Calculated properties

We ran HSE06 hybrid DFT on a (11-20) slab of SrAg2Te2 (P-3m1, no. 164) (13.9 Å thick) and found that its electron affinity is 2.92 eV.
When a film with its surfaces parallel to the (010) planes of thallium(I) fluoride (~9 Å thick, outermost Tl replaced by In) is calculated with HSE06 hybrid DFT, the electron affinity is 2.92 eV.
We ran HSE06 hybrid DFT on a (001) slab of scheelite-type barium molybdate (I41/a, no. 88) (6.3 Å thick) and found that its electron affinity is 2.19 eV.
We ran EV93 on the V_Pt^{0} defect in a sheet of MnPt3O8 (periodic cell with 36 atoms) (remark: not the ground state) and found that its electron affinity is 6.67 eV.